First-principles data

Formula & Symmetry & System & Method & Calculated E$_g$(surface) [eV] \\
\hline
orthorhombic Al$_2$ZnP$_2$S & Pmn2$_1$, No. 31 & face: (1 0 0) & a search for surface states (r2SCAN) & 1.93 \\